{"compound": "sinoite (disilicon dinitride oxide)", "system": "O_N–Vac_Si complex, charge 0, spin 1/2, about C1 symmetry, nucleus: N with 1 N at 1.39 Å and 2 Si at 1.79 to 1.89 Å, 1.39 Å from the atom with the most spin", "method": "r²SCAN on HSE06 geometries", "remark": "in a test radical the isotropic part was over 25% off the all-electron value", "isotropic part of the nitrogen-14 hyperfine tensor [MHz]": 21.1, "¹⁴N anisotropic hyperfine constant b (A∥ = a + 2b) [MHz]": 17.4}
{"compound": "AlN (aluminum nitride)", "system": "Si_N, charge +1, spin 1, about Cs symmetry, nucleus: N with 4 Al at 1.86 to 1.90 Å, 3.04 Å from the atom with the most spin, mean of 2 alike", "method": "PBEsol on HSE06 geometries", "isotropic part of the nitrogen-14 hyperfine tensor [MHz]": 6.98, "¹⁴N anisotropic hyperfine constant b (A∥ = a + 2b) [MHz]": 2.25, "¹⁴N nuclear quadrupole coupling constant [MHz]": 0.23, "net unpaired spin inside the atomic Voronoi polyhedron [electrons]": 0.090}
{"compound": "GaN (gallium nitride)", "system": "F_N–Vac_Ga complex, charge +1, spin 1, about Cs symmetry, nucleus: N with 3 Ga at 1.92 to 1.93 Å, with the most spin, mean of 2 alike", "method": "r²SCAN on HSE06 geometries", "remark": "the ground state is unsure; in a test radical the isotropic part was over 25% off the all-electron value", "isotropic part of the nitrogen-14 hyperfine tensor [MHz]": 29.0, "¹⁴N anisotropic hyperfine constant b (A∥ = a + 2b) [MHz]": 17.8}
{"compound": "β-Si3N4", "space_group": "P63/m", "system": "N on Si's site, charge -2, spin 1/2, about C1 symmetry, nucleus: N with 2 N at 1.42 to 1.43 Å, part of the defect and with the most spin", "method": "r²SCAN on HSE06 geometries", "remark": "in a test radical the isotropic part was over 25% off the all-electron value", "isotropic part of the nitrogen-14 hyperfine tensor [MHz]": 57.9, "¹⁴N anisotropic hyperfine constant b (A∥ = a + 2b) [MHz]": 39.7}
{"compound": "alpha-quartz silica", "system": "As_Si–N_O complex, charge +1, spin 1/2, about C1 symmetry, nucleus: N with 1 As at 1.76 Å and 1 Si at 1.76 Å, part of the defect and with the most spin", "method": "DD-PBE0 on HSE06 geometries", "isotropic part of the nitrogen-14 hyperfine tensor [MHz]": 30.9, "¹⁴N anisotropic hyperfine constant b (A∥ = a + 2b) [MHz]": 41.9, "¹⁴N nuclear quadrupole coupling constant [MHz]": -5.48, "net unpaired spin inside the atomic Voronoi polyhedron [electrons]": 0.914}
{"compound": "4H-silicon carbide", "system": "F_C–N_C complex, 4H polytype, charge +1, spin 1/2, on the hexagonal site of C and the quasi-cubic site of C, about C1 symmetry, nucleus: N with 4 Si at 1.83 to 1.94 Å, part of the defect, 3.95 Å from the atom with the most spin", "method": "r²SCAN on HSE06 geometries", "remark": "this charge is never the stable one; in a test radical the isotropic part was over 25% off the all-electron value", "isotropic part of the nitrogen-14 hyperfine tensor [MHz]": 0.18, "¹⁴N anisotropic hyperfine constant b (A∥ = a + 2b) [MHz]": 0.10}